Crystal & Space group & Functional & Result \\
\hline
Fe$_{3}$Al$_{2}$O$_{2}$N & P$\bar{3}$m1, no. 164 & r²SCAN & enthalpy of formation -1.43 eV/atom \\
Cs$_{3}$Sc$_{8}$Hf$_{4}$O$_{8}$N$_{8}$(0001) surface & R32, no. 155 & r2SCAN+rVV10 & surface energy per unit area 0.20 J/m² \\